First-principles data

In3AlSb3N (R3m) / DFT (PBE) / energy relative to the composition-weighted average of In4Sb3N and Al4Sb3N in their P-43m forms: -18.35 meV/atom